Simulation summary

* ZrSnO4 (space group Cmmm, no. 65): PBE0 static dielectric constant κ 17.8
* Sc2Fe3Ir (space group R-3m): r²SCAN atomic volume 15.3 Å³ per atom
* BaIrIn2 (space group Cmcm, no. 63): the Boltzmann equation for a metal (r2SCAN, scaled by Ziman's formula, with PBEsol's spin-orbit correction) Ziman resistivity ρe-ph at T = 77 K (r²SCAN plus SOC correction, if any) 10.20 uOhm cm
* ScV2O6 (space group P21/c), temperature: 300, grain: 50: HSE06 proportion of heat-carrying phonon scattering due to 4-phonon interactions at 300 K (Peierls-Boltzmann equation, HSE06 hybrid functional) 4.3 %, Λ at κ_cum/κL = 0.5 (HSE06 phonon BTE, 300 K) 12.6 nm, κL/κL,bulk for a grain size of 50 nm (HSE06, 300 K) 77.8 %
* K3Ag3P2 (space group R-3m): r2SCAN+rVV10 formation energy from the elements -0.39 eV per atom
* B2 IrAl (space group Pm-3m): the Boltzmann equation for a metal (r2SCAN, scaled by Ziman's formula, with PBEsol's spin-orbit correction) Ziman resistivity ρe-ph at T = 77 K (r²SCAN plus SOC correction, if any) 0.68 uOhm cm
* Zn2SiSe4 (space group I-4, no. 82), temperature: 600, bands: hse06, carriers: holes, doping: 19: phonons at Γ and the response to a field (r2SCAN+rVV10) relative permittivity εr (static, AMSET input) 9.4, effective PO phonon energy ħω_PO 29 meV
* MgFeGe2O6 (space group C2/c): Boltzmann equation in r2SCAN+U (remark: without scattering by spins) κL,max/κL,min at 300 K from the r²SCAN+U phonon BTE 1.63, smallest eigenvalue of the κ_lat tensor (r2SCAN+U, T = 300 K) 8.45 W m⁻¹ K⁻¹, average lattice thermal conductivity at 300 K from the Boltzmann transport equation with r2SCAN+U 10.32 W m⁻¹ K⁻¹
* CsCaInO3 (space group Cmcm, no. 63): r²SCAN atomic volume 20.3 Å³ per atom
* MoRh2 (space group Pnma, no. 62), (103) surface: r²SCAN surface energy γ 2.74 J m-2
* Cd5SeS4 (space group R3m): r2SCAN+rVV10 mass density 4.98 g/cc, formation energy with respect to competing phases 7 meV atom⁻¹, crystal binding energy relative to isolated atoms 2.93 eV per atom
* Ba8AgGa2 (space group C2/m, no. 12): r2SCAN+rVV10 mass density 4.73 g/cc, formation energy with respect to competing phases 7 meV atom⁻¹, crystal binding energy relative to isolated atoms 2.68 eV per atom, total density of states (TDOS) at EF 0.57 per eV per atom
* Mg8ZnN6 (space group P63/mcm, no. 193): Boltzmann equation in r2SCAN relative coherence contribution to the lattice thermal conductivity at 300 K (BTE, r2SCAN) 10.57 %, maximum-to-minimum directional phonon thermal conductivity ratio at 300 K from the r²SCAN functional 1.42, r2SCAN phonon thermal conductivity κph in the direction of poorest heat conduction at 300 K 6.09 W m⁻¹ K⁻¹, r2SCAN average phonon linewidth-to-frequency ratio at 300 K 2.5 %, average lattice thermal conductivity at 300 K from the Boltzmann transport equation with r2SCAN 6.95 W m⁻¹ K⁻¹
* Li2MgGeTe4 (space group I-4, no. 82): r2SCAN+rVV10 formation energy from the elements -0.70 eV per atom
* Mn2VGa (space group Fm-3m, no. 225): r2SCAN+DMFT at 600 K with a fixed double counting relative change in resistivity for a tenfold reduction in the assumed scattering rate 15 %, paramagnetic DMFT electronic thermal conductivity at 600 K 7.0 W m⁻¹ K⁻¹
* BaSc2(SeO3)4 (space group P-1, no. 2): HSE06, on the structure from r2SCANh electronic contribution to the relative permittivity at the HSE06 level 3.14